α-cristobalite SiO2(101) surface with 4.9 single silanols/nm², etch step (*CH2)(*O)2SiF + HF(g) + NH3(g) → (*CH2)(*O)SiF2 + *OH + NH3(g) (HF breaking the Si-O back bond, with NH3 as the proton's relay; CH2 in place of one of the site's O neighbours), 1.63 nm² slab model | r2SCAN+rVV10 (remark: not checked against measurements; a lower adsorbed state, with the proton already passed, may exist) | co-adsorption energy of both molecules before reaction (negative if bound) -1.53 eV